The recoil ejection of SiI from the surface of Si(111) with singly terminated top-layer atoms (5.2 per nm² carrying I instead of H, any others keeping H) (surface-normal impulse toward the vacuum on all of SiI, linked to the slab by 3 Si–Si bonds, its Si located 2.45 Å below the uppermost atom, 1.15 nm² cell at 0 K) was studied in r²SCAN molecular dynamics (remark: not checked against measurements), where its outward kinetic energy of escaped silicon (estimated, 29.17 eV recoil) equals 1.51 eV and its estimated kinetic energy of outward center-of-mass motion of escaped SiI for a recoil of 32.55 eV equals 23.30 eV.
Within r²SCAN molecular dynamics, the recoil ejection of Si from the surface of amorphous SiO2 with 4.1 Si-CH3 per nm² (kick along the outward normal to the Si atom, which has 4 Si-O bonds to the surface and lies 5.60 Å below the highest atom, 1.45 nm² cell at 0 K) (remark: not checked against measurements; a learned potential made the glass) is found to have an outward kinetic energy of escaped silicon (estimated, 28.22 eV recoil) of 0.91 eV and an outward kinetic energy of escaped silicon (estimated, 30.07 eV recoil) of 3.39 eV.